Simulation summary

compound  space group  case  theory  remark  result  measured
Ni2Co2Li  P-3m1  -  r2SCAN  -  weighted surface energy γ̄ (Wulff shape) 1.55 J m-2; fraction of the Wulff shape covered by the predominant {hkl} family 35 %; flatness of the Wulff polyhedron 1.49; crystal elongation from the Wulff construction 1; equilibrium crystal shape (ECS) sphericity Ψ 0.92; formation energy of a 5-nanometer particle 0.188 eV per atom  -
(10-11) CaO surface  P63/mmc  -  r2SCAN  -  surface formation energy 1.19 J m-2  CaO (Fm-3m): mean surface energy 1.31 J/m² (296 K, total surface energy, heat of solution)
(10-14) TiScN2 surface  R-3m  slab: large  r2SCAN  -  E_ads(H) from r2SCAN 0.42 eV  -
LaNi2Ir3  P6/mmm  -  PBEsol  -  cell volume per atom 15.9 Å3/atom  -
Nd18K2Te21  P-3  -  r2SCAN+rVV10  4f moments left out  magnetic moment 0.00 Bohr magnetons per atom  -
GaZnMg2AgTe5  C2221  -  r2SCAN+rVV10  -  ρ 4.98 g/cm³; energy above the lowest-energy combination of other phases 16 meV atom⁻¹; E_coh per atom 3.03 eV per atom  -
(100) Pt3Ni2Mn surface  P4/mmm  -  r2SCAN  -  surface formation energy 2.20 J m-2  -
(301) GaBeMg surface  Pnma  -  r2SCAN  -  surface formation energy 1.03 J m-2  -
SnMn3Sb  C2/m  -  r2SCAN  -  max. atomic moment 3.70 μ_B; net magnetization 0.00 T; Fermi-level spin polarization magnitude 0.00 %; magnetic energy difference ΔE = E_other − E_FM (lowest-energy other order) -16 meV per magnetic atom  -
Mg2PbO4  Fd-3m  -  r2SCAN  -  shear modulus 55 GPa; Young's modulus (Y) 146 GPa  -
K2MgBeP2  Ibam  -  HSE06  -  computed lowest direct bandgap 2.46 eV  -
InKO2  Pna21  -  HSE06  -  computed bandgap energy 3.36 eV  -
Cd2Ca2As2Se  R-3m  -  r2SCAN+rVV10  -  cell volume per atom 24.5 Å3/atom  -
WTeSe  P63mc  -  HSE06  -  computed lowest direct bandgap 1.70 eV  -
SnHgCu2SeS3  Cm  -  r2SCAN+rVV10  -  ΔE_f -0.37 eV per atom  -
SrLaInSeS3  Pnma  -  derived from HSE06, and from the study of doping limits (r2SCAN+rVV10, against HSE06's band edges)  -  separation of the n-type and p-type Fermi-level pinning energies 0.64 eV  -